First-principles data

thermal ALD of NiSi2 on Si-terminated NiSi2(111) from NiCp(NO), then SiCl4, then H2, doses: 10 Pa for 2 s then 100 Pa for 10 s then 100 Pa for 10 s, with 5 s purges by a mean-field microkinetic model on RPBE//rev-vdW-DF2 (worse than guessing on published processes) (remark: this model missed its lab check; growth from the precursor alone may be false; the model has no sink for the precursor's carbon, so any that stays limits growth; some by-products' volatility is assumed; saturation is unsure, as dense layers rebuild the surface; no growth of NiSi2; that may be false, as this functional puts deposition too far uphill) → net GPC (Ni, 100 °C) 0.00 atoms/nm², net GPC (Si, 100 °C) 0.00 atoms/nm²
Ni(acac)2/purge/SiHCl3/purge/H2/purge thermal ALD cycle for NiSi on NiSi(111) (Ni/Si termination), doses: 10 Pa for 2 s then 100 Pa for 10 s then 100 Pa for 10 s, with 5 s purges, acac: acetylacetonate by a mean-field microkinetic model on r²SCAN+rVV10//rev-vdW-DF2 (worse than guessing on published processes) (remark: this model missed its lab check; growth from the precursor alone may be false; the model has no sink for the precursor's carbon, so any that stays limits growth; some by-products' volatility is assumed; saturation is unsure, as dense layers rebuild the surface; no growth of NiSi, with solid C favoured; that may be false, as this functional puts deposition too far uphill; not yet steady) → net GPC (Ni, 300 °C) 0.021 atoms/nm², net GPC (Si, 300 °C) 0.0090 atoms/nm²